With r2SCAN, we obtain for the strontium cobalt sulfide SrCo$_6$S$_8$ [No. 148] a n(Co 3d) per atom summed over filled states of 7.7, a normalized first moment of the occupied Co 3d projected density of states about E$_F$ of -2.04 eV, a n(S 3p) per atom summed over filled states of 4.6 and a normalized first moment of the occupied S 3p projected density of states about E$_F$ of -4.38 eV.
Calculations on intermetallic Mg$_2$Ir$_2$Zn$_3$ [No. 12] with r2SCAN yield a NN Ir–Zn separation of 2.58 Å, a shortest Zn–Zn distance of 2.58 Å and a NN Mg–Ir separation of 2.73 Å.
Calculations on BaSrBiInO$_6$ [No. 216] with r2SCAN yield an electron band mass of 0.14 mₑ.
Calculations on intermetallic CaNi$_5$In [No. 166] with r2SCAN yield a density of electronic states at ε$_F$ of 0.63 per eV per atom.
With r2SCAN, we obtain for intermetallic Cu$_5$Ga$_3$ [No. 65] an interband part of Im ε(ω) at a photon energy of 0.5 eV of 52, an interband part of Im ε(ω) at a photon energy of 0.75 eV of 33, an interband part of Im ε(ω) at a photon energy of 1 eV of 27, an interband part of Im ε(ω) at a photon energy of 1.25 eV of 30, an interband part of Im ε(ω) at a photon energy of 1.5 eV of 26 and an interband part of Im ε(ω) at a photon energy of 2 eV of 16.
With r2SCAN, we obtain for HfRhIrZn [F-43m] a L* (CIELAB colour) of 74, an a* (CIELAB colour) of 9, a b* value of 4 and a CIELAB chroma of 10.
Calculations on ordered Sr$_2$NI$_{0.5}$Br$_{0.5}$ [No. 166] with r2SCAN+SOC yield an energy separation of the spin-split valence bands of 0.00 meV, a valence-band spin-splitting coefficient α of 0.00 eV Å, a conduction-band spin splitting of 0.00 meV and a spin-splitting coefficient α$_{CB}$ of 0.00 eV Å.
Calculations on the hafnium vanadium boride HfVB$_4$ [No. 191] with r2SCAN yield an ε′(633 nm) of -4.3 and an imaginary part of the relative permittivity at 633 nm of 16.
Calculations on the rubidium lithium hafnium oxide Rb$_2$Li$_{14}$Hf$_3$O$_{14}$ [No. 71] with r2SCAN yield a main component V$_{zz}$ of the EFG tensor at Rb of -5.54 ×10²¹ V/m², an asymmetry parameter η of the Rb EFG tensor of 0.03, an absolute value of the nuclear quadrupole coupling constant of rubidium of 17.9 MHz and a maximum rubidium nuclear quadrupole resonance (NQR) frequency of 8.94 MHz.
Calculations on the rubidium calcium zinc fluoride RbCaZnF$_6$ [No. 74] with r2SCAN yield an absolute value of the nuclear quadrupole coupling constant of calcium of 4.98 MHz, a maximum calcium nuclear quadrupole resonance (NQR) frequency of 1.06 MHz, a main component V$_{zz}$ of the EFG tensor at Zn of -8.58 ×10²¹ V/m², an asymmetry parameter η of the Zn EFG tensor of 0.03, an absolute value of the nuclear quadrupole coupling constant of zinc of 25.3 MHz and a maximum zinc nuclear quadrupole resonance (NQR) frequency of 7.59 MHz.
Calculations on TiNbAl [P63/mmc] with r2SCAN yield an absolute value of the nuclear quadrupole coupling constant of niobium of 25.9 MHz, a maximum niobium nuclear quadrupole resonance (NQR) frequency of 4.32 MHz, a main component V$_{zz}$ of the EFG tensor at Al of 0.79 ×10²¹ V/m², an asymmetry parameter η of the Al EFG tensor of 0.00, an absolute value of the nuclear quadrupole coupling constant of aluminum of 2.80 MHz and a maximum aluminum nuclear quadrupole resonance (NQR) frequency of 0.839 MHz.
Calculations on LaNb$_2$O$_6$Cl [No. 62] with r2SCAN yield an average net Bader charge per La atom of 2.25 e, an average net Bader charge per Nb atom of 2.88 e, an average net Bader charge per O atom of -1.21 e and an average net Bader charge per Cl atom of -0.73 e.
With r2SCAN, we obtain for Mn3Co4Sb [I4/mmm] an interband part of Im ε(ω) at a photon energy of 0.5 eV of 54, an interband part of Im ε(ω) at a photon energy of 0.75 eV of 27, an interband part of Im ε(ω) at a photon energy of 1 eV of 18, an interband part of Im ε(ω) at a photon energy of 1.25 eV of 15, an interband part of Im ε(ω) at a photon energy of 1.5 eV of 12 and an interband part of Im ε(ω) at a photon energy of 2 eV of 11.
With r2SCAN, we obtain for intermetallic Rh$_2$VGa [No. 123] a NN Rh–Ga separation of 2.60 Å and a NN Rh–V separation of 2.65 Å.
With r2SCAN+rVV10, we obtain for the rubidium vanadium telluride RbV$_5$Te$_8$ [No. 12] a ⟨V$_{Bader}$⟩(Rb) of 28.3 Å³, a ⟨V$_{Bader}$⟩(V) of 12.0 Å³ and a ⟨V$_{Bader}$⟩(Te) of 35.6 Å³.
Calculations on LaAg4Al [Cmmm] with r2SCAN yield a ⟨V$_{Bader}$⟩(La) of 23.6 Å³, a ⟨V$_{Bader}$⟩(Ag) of 21.5 Å³ and a ⟨V$_{Bader}$⟩(Al) of 14.1 Å³.
With r2SCAN+rVV10, we obtain for K2NaCdCl5 [Cmc21] a volume per atom of 27 Å^3/atom.
Calculations on the cesium neptunium plutonium telluride Cs$_2$Np$_2$PuTe$_6$ [No. 12] with r2SCAN+rVV10 yield a n(Cs 5p) per atom summed over filled states of 6.0, a normalized first moment of the occupied Cs 5p projected density of states about E$_F$ of -8.97 eV, a n(Np 6d) per atom summed over filled states of 2.1, a n(Np 5f) per atom summed over filled states of 4.1, a normalized first moment of the occupied Np 5f projected density of states about E$_F$ of -0.84 eV and a n(Pu 6d) per atom summed over filled states of 2.3.
Calculations on the scandium manganese ruthenium hydride ScMnRuH$_6$ [No. 216] with r2SCAN yield a calculated band gap of 0.0 eV.
With r2SCAN, we obtain for intermetallic Sc$_5$NiZn$_4$ [No. 123] an optical absorption per unit volume of a small spherical particle in water between 400 and 700 nm of 18 μm²/μm³ and an optical absorption per unit volume of a small spherical particle in water between 700 and 1350 nm of 9.1 μm²/μm³.
With r2SCAN, we obtain for intermetallic Sc$_6$Co$_5$Ru [No. 71] a volume per atom of 16 Å^3/atom.
With HSE06, we obtain for the calcium platinum germanide CaPtGe [No. 14] a calculated band gap of 0.0 eV.
With r2SCAN, we obtain for SrAg2GeSeS3 [P1] an electron effective mass along an axis tilted 2 degrees from [101] of 0.19 mₑ, an electron effective mass along an axis tilted 2 degrees from [011] of 0.27 mₑ and an electron effective mass along an axis tilted 3 degrees from [110] of 0.43 mₑ.
Calculations on CaNiO3 [R-3c] with r2SCAN+U yield a volume per atom of 10 Å^3/atom.
Calculations on intermetallic Pt$_2$Cu$_3$Ga [No. 25] with r2SCAN yield a n(Pt 5d) per atom summed over filled states of 9.1, a normalized first moment of the occupied Pt 5d projected density of states about E$_F$ of -3.43 eV, a n(Cu 3d) per atom summed over filled states of 9.8, a normalized first moment of the occupied Cu 3d projected density of states about E$_F$ of -2.68 eV, a n(Ga 4s) per atom summed over filled states of 1.2 and a normalized first moment of the occupied Ga 4s projected density of states about E$_F$ of -7.71 eV.
With r2SCAN, we obtain for intermetallic Cs$_4$Hg$_2$PbSn [No. 38] an electron effective mass m$_e$* along the b direction of 0.45 mₑ, an electron effective mass m$_e$* along the c direction of 0.68 mₑ and an electron m* (∥ a) of 1.2 mₑ.
Calculations on intermetallic TaNb$_2$W$_3$ [No. 123] with r2SCAN yield an enthalpy of formation of -0.1 eV per atom.
Calculations on La$_2$SiO$_4$(CO$_3$) [No. 2] with r2SCAN yield a G-modulus of 46.1 GPa, an elastic modulus of 122 GPa, a Poisson's coefficient ν of 0.32, a calculated density of 5.04 g/cc, a K of 111 GPa and a Ranganathan–Ostoja-Starzewski anisotropy index of 0.51.
Calculations on intermetallic ScPtAl [No. 62] with r2SCAN yield a PDOS(E$_F$) of scandium 3d orbitals per eV per atom of Sc of 0.61, a PDOS(E$_F$) of platinum 5d orbitals per eV per atom of Pt of 0.13 and a PDOS(E$_F$) of aluminum 3p orbitals per eV per atom of Al of 0.37.
With r2SCAN, we obtain for the calcium platinum iridium nitride Ca$_2$PtIrN$_2$ [No. 47] an enthalpy of formation of -0.8 eV per atom.
With r2SCAN, we obtain for the zirconium cobalt arsenide Zr$_2$CoAs [No. 11] a n(Zr 4d) per atom summed over filled states of 3.1, a normalized first moment of the occupied Zr 4d projected density of states about E$_F$ of -2.08 eV, a n(Co 3d) per atom summed over filled states of 7.8, a normalized first moment of the occupied Co 3d projected density of states about E$_F$ of -2.01 eV, a n(As 4s) per atom summed over filled states of 1.5 and a normalized first moment of the occupied As 4s projected density of states about E$_F$ of -11.96 eV.
With r2SCAN, we obtain for Sc5NiRu4 [P4/mmm] an ε′(633 nm) of 2.3 and an imaginary part of the relative permittivity at 633 nm of 8.9.